Simulation summary

| Formula | Space group | Method | Result |
|---|---|---|---|
| Tl₂ThPo₃ | No. 12 | r²SCAN+rVV10 | shortest Th–Po distance 3.20 Å; shortest Tl–Po distance 3.39 Å |
| Au₆CuMg₅ | No. 71 | r²SCAN | shortest Cu–Au distance 2.71 Å; shortest Mg–Au distance 2.77 Å |
| C9H14N4O4 | P21 | r²SCAN+rVV10 | shortest H–O distance 0.98 Å; shortest H–N distance 1.02 Å; shortest C–H distance 1.08 Å; shortest C–O distance 1.24 Å; shortest C–N distance 1.29 Å; shortest N–N bond length 1.35 Å |
| Am7O12 | R-3 | r²SCAN | shortest Am–O distance 2.22 Å |
| Fe₅VZr₂B₂ | No. 127 | r²SCAN | shortest Fe–B distance 2.13 Å; shortest V–Fe distance 2.52 Å; shortest Zr–B distance 2.57 Å |
| TaMgBiO₅ | No. 14 | r²SCAN | shortest Ta–O distance 1.81 Å; shortest Mg–O distance 2.02 Å; shortest Bi–O distance 2.13 Å |
| CsAsIF₃ | No. 12 | r²SCAN | shortest As–F distance 1.77 Å; shortest Cs–F distance 3.12 Å; shortest As–I distance 3.31 Å |
| Mn₂BiKCl₈ | No. 2 | r²SCAN+U+rVV10 | shortest Mn–Cl distance 2.44 Å; shortest Bi–Cl distance 2.70 Å; shortest K–Cl distance 2.97 Å |
| HoDy₃Cs₄Se₈ | No. 166 | r²SCAN+rVV10 | shortest Ho–Se distance 2.87 Å; shortest Dy–Se distance 2.88 Å; shortest Cs–Se distance 3.56 Å |
| AgHf₂Sc | No. 51 | r²SCAN | shortest Sc–Ag distance 2.97 Å; shortest Hf–Ag distance 2.98 Å; shortest Hf–Hf bond length 3.09 Å |
| Cs3NaAu2P2 | Pm | r²SCAN+rVV10 | shortest Au–P distance 2.38 Å; shortest Na–P distance 3.06 Å; shortest Cs–P distance 3.45 Å; shortest Cs–Na distance 3.61 Å |
| IrRh₅V₆ | No. 12 | r²SCAN | shortest V–Rh distance 2.47 Å; shortest V–Ir distance 2.49 Å; shortest V–V bond length 2.57 Å |
| Al₄Ba₇Si₉ | No. 42 | r²SCAN | shortest Al–Si distance 2.45 Å; shortest Si–Si bond length 2.45 Å; shortest Ba–Si distance 3.36 Å |
| SnAs₃Te₆ | No. 11 | r²SCAN+rVV10 | shortest As–Te distance 2.63 Å; shortest Sn–Te distance 2.94 Å |
| Al₂PtNiCo₂Mn₂ | No. 115 | r²SCAN | shortest Mn–Co distance 2.49 Å; shortest Mn–Ni distance 2.49 Å; shortest Co–Al distance 2.51 Å; shortest Pt–Al distance 2.56 Å |
| Sr₃BaNa₈ | No. 156 | r²SCAN | shortest Na–Na bond length 3.53 Å; shortest Na–Sr distance 4.14 Å; shortest Na–Ba distance 4.25 Å |
| NiHg₄F₁₀ | No. 12 | r²SCAN+U | shortest Ni–F distance 1.98 Å; shortest Hg–F distance 2.28 Å |
| AlPd₄NiP | No. 123 | r²SCAN | shortest Pd–P distance 2.43 Å; shortest Ni–Pd distance 2.65 Å; shortest Pd–Al distance 2.65 Å |
| Ba6PN2F3 | C2/m | r²SCAN+rVV10 | shortest Ba–N distance 2.73 Å; shortest Ba–F distance 2.76 Å; shortest Ba–P distance 3.07 Å |
| Zn₃Pt₅ | No. 65 | r²SCAN | shortest Pt–Zn distance 2.60 Å; shortest Pt–Pt bond length 2.71 Å |
| Cu₂LaAs₂O₄Se₂ | No. 12 | r²SCAN | shortest As–O distance 1.73 Å; shortest Cu–Se distance 2.43 Å; shortest La–O distance 2.45 Å |
| Zr₃Sc₂C₄ | No. 12 | r²SCAN | shortest Sc–C distance 2.27 Å; shortest Zr–C distance 2.27 Å |
| Ga₂Mg₃Ba | No. 71 | r²SCAN | shortest Mg–Ga distance 2.69 Å; shortest Ga–Ga bond length 2.85 Å; shortest Ba–Ga distance 3.41 Å |
| VBa₂O₄Cl | No. 57 | r²SCAN | shortest V–O distance 1.71 Å; shortest Ba–O distance 2.72 Å; shortest Ba–Cl distance 3.15 Å |